## IrSbS4 in C2/m, at 300 K
r2SCAN+rVV10 results
a-axis lattice thermal conductivity: 11 W/m-K
κL along b: 43 W/m-K
c-axis lattice thermal conductivity: 44 W/m-K